DFT results

[PBEsol] HfTa2NbN4 (P3m1), neutral Hf-on-Nb antisite defect (Hf(Nb)), 32-atom cell: DOS within ~0.4 eV of EF = 0.237 states/eV per atom
[r²SCAN] La8Ge3Se5 (R-3m), P-on-Se substitution (P(Se)) (site 1 of 3), 1 in 10: DOS within ~0.4 eV of EF = 0.260 states/eV per atom
[BEEF-vdW] V3Al (Pm-3n), Ru substituting for Al, 1 in 8: DOS within ~0.4 eV of EF = 1.351 states/eV per atom, total spin magnetic moment of the cell = 0.009 μ_B, largest atomic spin magnetic moment = 0.000 μ_B
[rev-vdW-DF2] Heusler ScCu2Ga, Hf-on-Sc substitution (Hf(Sc)), 1 in 8: DOS within ~0.4 eV of EF = 0.314 states/eV per atom
[r2SCAN+SOC] Nb2WMo4 (Fmm2), Ta-on-Nb substitution (Ta(Nb)) (next to 2 Mo, 4 Nb and 2 W), 12.5% Ta: DOS within ~0.4 eV of EF = 0.549 states/eV per atom
[r²SCAN] TiPd2 (I4/mmm), Sn substituting for Ti, 1 in 9: DOS within ~0.4 eV of EF = 0.581 states/eV per atom
[r2SCAN+D3(BJ)] MoPd4 (I4/m), neutral Mo-on-Pd antisite defect (Mo(Pd)), 30-atom cell: DOS within ~0.4 eV of EF = 0.757 states/eV per atom
[LDA] NiCo2O4 (I41/amd): DOS within ~0.4 eV of EF = 0.726 states/eV per atom, spin polarisation in the vicinity of the Fermi level = -43.47 %, largest atomic spin magnetic moment = 1.161 μ_B
[SOGGA11] Ti3Rh2NiGaAl2 (Amm2), neutral Ti vacancy (V(Ti)) (site 2 of 2), 27-atom cell: DOS within ~0.4 eV of EF = 0.651 states/eV per atom
[HSE03] Ti2NbIn (P4/mmm): DOS within ~0.4 eV of EF = 0.851 states/eV per atom
[rev-vdW-DF2] RhNi3Ge4 (Pm), neutral Ni vacancy (V(Ni)) (site 1 of 3), 32-atom cell: DOS within ~0.4 eV of EF = 0.356 states/eV per atom
[r²SCAN] Ti2NbSn (Fm-3m), Al-on-Sn substitution (Al(Sn)), 1 in 8: DOS within ~0.4 eV of EF = 0.752 states/eV per atom
[MS-PBEl] Cs2PbCrCl6 (I4/m), Ag-on-Pb substitution (Ag(Pb)), 1 in 4: DOS within ~0.4 eV of EF = 0.173 states/eV per atom, spin polarisation in the vicinity of the Fermi level = 100 %, total spin magnetic moment of the cell = 15 μ_B, largest atomic spin magnetic moment = 3.530 μ_B
[r²SCAN] YZrCo2 (P4/mmm): DOS within ~0.4 eV of EF = 0.475 states/eV per atom, spin polarisation in the vicinity of the Fermi level = 35.54 %, largest atomic spin magnetic moment = 1.371 μ_B
[PBEsol] Pt3Ag5 (R-3m): DOS within ~0.4 eV of EF = 0.431 states/eV per atom
[BEEF-vdW] cubic BaFeO3 (Pm-3m), Se-on-O substitution (Se(O)), 16.7% Se: DOS within ~0.4 eV of EF = 0.276 states/eV per atom, spin polarisation in the vicinity of the Fermi level = -6.60 %, total spin magnetic moment of the cell = 7.989 μ_B, largest atomic spin magnetic moment = 3.109 μ_B
[rev-vdW-DF2] SrCaMg4Pt2 (Pm): DOS within ~0.4 eV of EF = 0.501 states/eV per atom
[PBEsol] CeAgCd2 (Fm-3m): DOS within ~0.4 eV of EF = 2.414 states/eV per atom, spin polarisation in the vicinity of the Fermi level = 56.30 %, largest atomic spin magnetic moment = 0.680 μ_B
[MS-PBEl] Ca3Pd8Au (Cm): DOS within ~0.4 eV of EF = 0.558 states/eV per atom
[PBEsol] AgCu2O4 (C2/c), Pt-on-Cu substitution (Pt(Cu)), 1 in 8: DOS within ~0.4 eV of EF = 0.397 states/eV per atom
[r²SCAN] PdCuSn4 (Fmmm), neutral Sn-on-Pd antisite defect (Sn(Pd)), 24-atom cell (remark: doubtful): DOS within ~0.4 eV of EF = 0.394 states/eV per atom
[PBEsol] In3S4 (I41/amd), Sn-on-In substitution (Sn(In)) (6-fold site), 1 in 12: DOS within ~0.4 eV of EF = 0.259 states/eV per atom
[BEEF-vdW] SrMg2Pd (Cmcm): DOS within ~0.4 eV of EF = 0.551 states/eV per atom
[HSEsol] Y2RuNiGa4 (Amm2), Ta-on-Y substitution (Ta(Y)) (next to 10 Ga and 3 Ni), 1 in 8: DOS within ~0.4 eV of EF = 0.447 states/eV per atom
[BEEF-vdW] MnCrFe4Pt2Pd4 (P-1): DOS within ~0.4 eV of EF = 0.949 states/eV per atom, spin polarisation in the vicinity of the Fermi level = -11.57 %, largest atomic spin magnetic moment = 3.678 μ_B
[r2SCAN+D3(BJ)+SOC] La4PAsSb2 (P2/m), Te-on-Sb substitution (Te(Sb)) (site 2 of 2), 1 in 8: DOS within ~0.4 eV of EF = 0.151 states/eV per atom
[BEEF-vdW] Au5Cu3Sn8 (P3m1): DOS within ~0.4 eV of EF = 0.352 states/eV per atom
[HSE06] Ti3SiGe2 (P63/mmc), neutral Si vacancy (V(Si)), 36-atom cell: DOS within ~0.4 eV of EF = 0.315 states/eV per atom
[EV93] YbCo3 (R-3m) (remark: 4f moments left out): DOS within ~0.4 eV of EF = 1.114 states/eV per atom, spin polarisation in the vicinity of the Fermi level = -73.77 %, largest atomic spin magnetic moment = 1.652 μ_B
[PBEsol] TaWMo3 (I4mm): DOS within ~0.4 eV of EF = 0.438 states/eV per atom, polycrystalline shear modulus in the Voigt-Reuss-Hill approximation = 130.6 GPa, E_VRH = 338.4 GPa, C11 = 495.6 GPa, C12 = 169.2 GPa, C13 = 167.2 GPa
[r2SCAN+SOC] Ti2RhGa3 (P63/mmc): DOS within ~0.4 eV of EF = 0.547 states/eV per atom
[PBEsol] ZrAuGaSn (Pmmm), Zn-on-Ga substitution (Zn(Ga)), 1 in 8: DOS within ~0.4 eV of EF = 0.417 states/eV per atom